{"formula": "C28H26Sn2", "sg": "P-1", "xc": "PBEsol+D3(BJ)", "calculated Eg (direct) [eV]": 0.972}
{"formula": "monoclinic GeF4", "sg": "C2/c, No. 15", "xc": "GW (G0W0 from r2SCAN)", "calculated Eg (direct) [eV]": 10.72}
{"formula": "Sr3Fe2CuO8", "sg": "Pmmm", "xc": "r²SCAN", "average volume per atom [Å^3/atom]": 12.0}
{"formula": "N-Nb2O5", "xc": "GGA-PBEsol", "me* [m_0]": 0.64, "measured": "Nb2O5 (α): electron mass = 4 m_e (oxygen-deficient, n-type, Seebeck effect)"}
{"formula": "FeSi2", "sg": "Cmce", "xc": "GLLB-SC", "me* [m_0]": 3.93}
{"formula": "triclinic C5H4N2O3Se2", "sg": "P-1, No. 2", "case": "at 2 GPa", "xc": "vdW-DF3-opt1", "calculated Eg [eV]": 1.93}
{"formula": "rhombohedral Al4In3P4Sb3", "sg": "R3m, No. 160", "xc": "MACE-MPA-0 (machine-learned potential)", "GH [GPa]": 19.46, "Young's modulus (Voigt–Reuss–Hill average) [GPa]": 52.78, "C11 [GPa]": 91.29, "C12 [GPa]": 45.09, "C13 [GPa]": 43.81, "C33 [GPa]": 103.8}
{"formula": "L21 AlFe2Ti", "xc": "LDA", "average volume per atom [Å^3/atom]": 11.6}
{"formula": "monoclinic C7H3IN4", "sg": "P21, No. 4", "xc": "HISS", "calculated Eg (direct) [eV]": 3.937, "hole effective mass (harmonic mean over directions) [m_0]": 1.630}
{"formula": "monoclinic Ag2Mn3Ir", "sg": "Pm, No. 6", "xc": "GAM", "remark": "doubtful: it includes the strain energy of another functional's geometry", "formation energy from the elements [eV per atom]": 0.12}
{"formula": "trigonal Sn4In2CuAu", "sg": "P3m1, No. 156", "xc": "GGA-PBEsol", "remark": "doubtful", "near-Fermi-level density of states (DOS, window half-width ≈ 0.2 eV) [states/eV per atom]": 0.378}
{"formula": "SiAl2C", "sg": "R-3m", "xc": "RPA@r2SCAN", "formation energy from the elements [eV per atom]": 0.04}
{"formula": "rhombohedral AlSCl", "sg": "R3m, No. 160", "xc": "HSE06+D3", "average volume per atom [Å^3/atom]": 23.8}
{"formula": "In5Ga3As8", "sg": "Pm", "xc": "optB88-vdW", "remark": "doubtful: it includes the strain energy of another functional's geometry", "formation energy from the elements [eV per atom]": -0.25}
{"formula": "orthorhombic Cu6Ni5Mn", "sg": "Immm, No. 71", "xc": "PBEsol+DMFT", "calculated Eg [eV]": 0.00}
{"formula": "CO2", "sg": "Pbcn", "xc": "r2SCAN+D3(BJ)-ATM", "calculated Eg [eV]": 7.34}
{"formula": "TaCo", "sg": "Pm-3m", "xc": "LDA", "remark": "not the ground state", "near-Fermi-level density of states (DOS, window half-width ≈ 0.2 eV) [states/eV per atom]": 1.445, "average Fermi velocity [10⁵ m/s]": 3.727, "maximum spin magnetic moment on a single atom [μB]": 0.000}
{"formula": "monoclinic HgCd5O6", "sg": "C2/m, No. 12", "case": "+1.6% biaxial strain in the (001) plane", "xc": "WC", "calculated Eg [eV]": 0.00}
{"formula": "orthorhombic Al6CoRu4Fe", "sg": "Amm2, No. 38", "xc": "HSE06", "remark": "not the ground state", "near-Fermi-level density of states (DOS, window half-width ≈ 0.4 eV) [states/eV per atom]": 0.210, "degree of spin polarisation around EF [%]": -21.53, "maximum spin magnetic moment on a single atom [μB]": 3.215}
{"formula": "Sr3Zn4Si2", "sg": "C2/m", "case": "+2.25% biaxial strain in the (001) plane, other dimensions held", "xc": "GGA-PBEsol", "near-Fermi-level density of states (DOS, window half-width ≈ 0.2 eV) [states/eV per atom]": 0.440, "strain energy per atom [meV per atom]": 8.504, "⟨σ∥⟩ (tension positive) [GPa]": 2.622}
{"formula": "triclinic C12H4F4Cl2Se2", "sg": "P-1, No. 2", "xc": "HSE06+D3", "calculated Eg [eV]": 2.64}
{"formula": "monoclinic C2H6Zn", "sg": "P21/c, No. 14", "case": "at 8 GPa", "xc": "rVV10", "calculated Eg (direct) [eV]": 4.301}
{"formula": "orthorhombic TaTiVGe3", "sg": "Imm2, No. 44", "xc": "r²SCAN", "formation energy from the elements [eV per atom]": -0.14}
{"formula": "orthorhombic Ir2Nb3Hf3", "sg": "Pmm2, No. 25", "xc": "r²SCAN", "theoretical density [g/cm3]": 13.81, "mean nearest-neighbour (NN) spacing [Å]": 2.677, "lattice parameter along the a axis [Å]": 5.154, "b lattice parameter [Å]": 5.345, "lattice parameter c [Å]": 5.232, "mean bond length between the Hf site and its 14 nearest neighbours [Å]": 3.046}